{"compound": "2H-NbS2", "space_group": "P63/mmc", "system": "Se substituting for S, 1 in 16", "method": "optB88-vdW", "remark": "doubtful: the cells may differ in a second way, such as a distortion that only some of them made, so their differences needn't come from the stated change", "density of states within about 0.4 eV of the Fermi level [states/eV per atom]": 0.666}
{"compound": "MgNi2P2", "space_group": "I4/mmm, #139", "system": "Al_{Ni}, on 1 of 10 sublattice sites", "method": "HSE", "density of states within about 0.4 eV of the Fermi level [states/eV per atom]": 0.219}
{"compound": "W6Fe7 μ phase", "system": "(10-11) facet, 12.0 Å thick", "method": "GGA-PBEsol", "density of states within about 0.2 eV of the Fermi level [states/eV per atom]": 1.178, "spin polarisation near the Fermi level [%]": -11.63, "largest spin moment on one atom [μB]": 2.241}
{"compound": "ScAgZnAl", "space_group": "F-43m, #216", "system": "Sn_{Al}, on 1 of 8 sublattice sites", "method": "HSE", "remark": "doubtful: it includes the strain energy of another functional's geometry", "substitution energy [eV]": 0.6}
{"compound": "Sn2O3", "space_group": "R-3, #148", "method": "r2SCAN+rVV10", "median energy of the optical transitions [eV]": 6.355}
{"compound": "Ir3Si", "space_group": "I4/mcm, #140", "system": "(101) facet, 4.4 Å thick", "method": "HSE", "density of states within about 0.2 eV of the Fermi level [states/eV per atom]": 0.608}
{"compound": "VNbO4", "space_group": "C2/m, #12", "method": "r2SCAN+D3(BJ)-ATM", "theoretical band gap [eV]": 0.6}
{"compound": "CaB2NbO6", "space_group": "R-3, #148", "method": "r2SCAN-L", "density of states within about 0.4 eV of the Fermi level [states/eV per atom]": 0.694}
{"compound": "Ca4RhAg3", "space_group": "R-3m, #166", "system": "neutral Ca_{i}, calculated in a cell of 32 atoms", "method": "HSE", "density of states within about 0.4 eV of the Fermi level [states/eV per atom]": 0.420}
{"compound": "TiAu4Zn3", "space_group": "P4/mmm, #123", "method": "r²SCAN", "density of states within about 0.4 eV of the Fermi level [states/eV per atom]": 0.463}
{"compound": "MgH4O2I2", "space_group": "C2/m, #12", "system": "Se_{I}, on 1 of 6 sublattice sites", "method": "BEEF-vdW", "net spin moment of the cell [μB]": 1, "largest spin moment on one atom [μB]": 0.518}
{"compound": "GeTe2", "space_group": "I-42d, #122", "system": "(110) facet, 12.4 Å thick", "method": "SCAN", "remark": "doubtful: it includes the strain energy of another functional's geometry", "surface energy [J/m2]": 0.4}